Simulation summary

1. aqueous complexation reaction [TiO(OH)₄]²⁻ + C₂H₄O₃ = [TiO(C₂H₂O₃)(OH)₂]²⁻ + 2 H₂O, ligand, in any protonation state: glycolate: ωB97M-V/SMD//B3LYP-D4 with 12 explicit outer waters (remark: not checked against measurements, and ωB97M-V/SMD's mean absolute error on binding constants is 1.8 log units) log Keq at 25 °C 11.7, standard reaction Gibbs energy at 25 °C -67.0 kJ mol⁻¹
2. low-density amorphous structure of InGaZnO₄ at 4.75 grams per cubic centimetre, O atom (bonded to 2 Ga and 1 Zn; 3.52 Å from the defect) at an O vacancy (charge +2; the missing O was bonded to 1 In, 1 Ga and 1 Zn; nearest metals Zn at 1.9 Å, In at 2.2 Å, Ga at 2.5 Å, Ga at 3.2 Å and Ga at 3.3 Å): r2SCAN meta-GGA (remark: such values missed their lab check; a learned potential made the glass) ¹⁷O C_Q -5.04 MHz, asymmetry parameter η of the electric field gradient tensor 0.49
3. HZO (HfZrO₄) (Pc), (N_{O} + Va_{O}) complex, polar orthorhombic phase, Hf and Zr in alternate (001) planes, charge +1, on the O site with 2 Hf at 2.04 to 2.13 Å and 1 Zr at 2.17 Å and the O site with 2 Hf at 2.13 to 2.25 Å and 2 Zr at 2.13 to 2.26 Å, atom: Zr with 5 O at 2.06 to 2.17 Å and 1 N at 2.13 Å, 2.1 Å from the defect: r2SCAN ΔSCF (remark: such values missed their lab check, which had only other elements) Zr 3d core-level shift relative to the perfect crystal -0.28 eV, initial-state contribution to the Zr 3d core-level shift relative to the perfect crystal -0.17 eV, screening contribution to the Zr 3d binding-energy shift with respect to the pristine crystal -0.11 eV
4. a regular In-O bond near the interface of amorphous SiO2 on amorphous InGaZnO4 (model 2), 0.4 Å into the amorphous SiO2 from interface 1, total charge 0, reaction: In-O + H2O → In-OH + H-O: RPBE (remark: one path at one site in one model; the bonds that change differ from those named; an end point may not be fully relaxed; the path dips below its end; the start differs between HSE06 and r2SCAN; not checked against measurements) reaction energy 1.22 eV
5. HfO₂ (polar orthorhombic Pca2₁) doped with Cd on 3.12% of the cation sublattice and charge-balanced by vacancies on 1.56% of O sites, stress-free, one quasi-random Hf31CdO63 cell: r2SCAN meta-GGA mean static relative permittivity at constant strain 21.4, static dielectric constant along the long a axis at fixed strain 19.2, static dielectric constant along b at fixed strain 22.9, static dielectric tensor component ε33 at fixed strain, with 3 along the polar axis c 22.2
6. aqueous cleavage of the Si-O bond of Si(CH2NH2)(OH)2-OSiH3 (a cluster model of a low-k film or a silane's monolayer) by water (helped by H3PO4), 3 further explicit waters, etchant at 1 mol/L, associative path: ωB97M-V/C-PCM//B3LYP-D4 (remark: this method missed its lab check) relative Gibbs energy of the post-reaction complex (25 °C, separated reactants as zero) -41.9 kJ mol⁻¹
7. 3C polytype of SiC (F-43m) with phosphorus substituting for 3.12% of the carbon at a dopant density of 1.5×10²¹ cm⁻³, periodic array of neutral dopants, at the undoped r2SCAN lattice: r2SCAN meta-GGA (remark: not checked against measurements) SOC correction to EF − EC in a rigid-band model of the pristine host at equal electron density 0.000 eV
8. β-Si₃N₄(0001) with 6.0 × 10¹⁴ NH₂/cm² and 6.0 × 10¹⁴ NH/cm², etch step (*N)2(*NH)GeF + H2O(g) → (*N)2GeF(OH)···*NH2 (H2O adding across the Ge-N back bond (to *NH); Ge in place of the reacting Si atom), 1.50 nm² cell: r2SCAN+rVV10 length of the newly formed Ge–O bond in the product 1.84 angstrom, length of the newly formed N–H bond in the product 1.03 angstrom